formula & space group & system & theory & remark & result & measured \\
\hline
Au2O3 & Fdd2 & - & WC & - & formation energy per atom -0.09 eV per atom & formation enthalpy = -13 kJ/mol \\
TeS2 (tellurium disulfide) & C2 & - & HSE06+D3 & without LO-TO splitting & maximum zone-center phonon frequency (no LO-TO splitting) 462 cm⁻¹ & - \\
kesterite Ag2ZnSiS4 & - & - & HSE06 & - & harmonic average of the effective mass of holes over crystal directions 0.916 m_e & - \\
Y4ScInN6 & Pm & - & PET-MAD-S 1.6 (machine-learned potential) & - & formation energy per atom -1.67 eV per atom & - \\
GaPO2S2 & P1 & - & r2SCAN & - & electron effective mass 0.90 m_e & - \\
WHfVO6 & P312 & - & PBEsol & not the ground state & average volume per atom 10.9 A^3/atom & - \\
CdTa2O6 (cadmium metatantalate) & C2/m & - & PBEsol & - & average volume per atom 13.3 A^3/atom & - \\
Na2ZnSiS2Se2 & Fmm2 & +2.4% biaxial strain in the (010) plane, other dimensions held & LDA & - & strain energy per atom 8.971 meV atom⁻¹; average of the two in-plane principal stresses (tension taken as positive) 2.450 GPa & - \\
Cu2CdSiSeTe3 & Cm & ε = -3% along [100], all other strain components zero & PET-MAD-S 1.6 (machine-learned potential) & - & lowest Γ-point phonon frequency excluding acoustic modes (imaginary reported as negative) 40.38 cm⁻¹ & - \\
Hf2ZnN & P63/mmc & - & AM05 & - & electronic DOS in a window of about ±0.2 eV centered on the Fermi energy 0.385 states/eV per atom & - \\
Au2Zn & I4/mmm & - & HSE06 & - & electronic DOS in a window of about ±0.2 eV centered on the Fermi energy 0.239 states/eV per atom; average v_F 12.73 10⁵ m/s & - \\
KLaTe2 & R-3m & - & optB88-vdW & - & formation energy per atom -1.58 eV per atom & - \\
CaAuLiGe2 & I-4m2 & - & PBEsol & - & C33 137.6 GPa; C44 41.06 GPa; polycrystalline Poisson's ratio ν (Hill average) 0.267; longitudinal acoustic velocity (polycrystalline average) 4.176 km/s; S-wave velocity of the polycrystalline material 2.355 km/s; elastic Debye temperature θ_D 292.8 K & - \\
CaGeS2 & Pm & - & MACE-MPA-0 (machine-learned potential) & - & lowest Γ-point phonon frequency excluding acoustic modes (imaginary reported as negative) 38.76 cm⁻¹ & - \\
YPb & Cmcm & - & LDA & - & electronic DOS in a window of about ±0.2 eV centered on the Fermi energy 0.616 states/eV per atom; average v_F 4.488 10⁵ m/s & - \\
LiIBr2 & P63/mmc & +2% uniaxial strain along [1-100], other dimensions held & MACE-MPA-0 (machine-learned potential) & - & strain energy per atom 0.923 meV atom⁻¹; uniaxial tensile stress (negative in compression) 0.455 GPa & - \\